First-principles data

With DD-RSH-CAM with spin-orbit coupling, we obtain for monoclinic Ga$_{11}$Si$_{36}$C$_{36}$SbN$_{12}$ (Cm) a calculated E$_{gap}$ of 1.5 eV.